r²SCAN shifted to the HSE06 gap run on monoclinic K2MgPuS4 (P2/m) finished: principal index of refraction at λ = 589 nm with vibration direction 34° from c = 2.20, refractive index nb at 589 nm = 2.65, refractive index n at 16° from [100] (λ = 589 nm) = 2.68
r²SCAN shifted to the HSE06 gap run on MgHgSi2P4 (I-4) finished: no(589 nm) = 3.51, refractive index nc at 589 nm = 3.44
r²SCAN+U shifted to the HSE06 gap run on orthorhombic Na2CuNiF7 (Imma) finished: n (E ∥ a, λ = 589 nm) = 2.87, refractive index nb at 589 nm = 2.96, refractive index nc at 589 nm = 2.13
r²SCAN+rVV10 shifted to the HSE06 gap run on monoclinic Hg2SnS2Br2 (P21/c) finished: principal index of refraction at λ = 589 nm with vibration direction 15° from c = 2.60, refractive index nb at 589 nm = 2.68, refractive index n at 19° from [100] (λ = 589 nm) = 2.69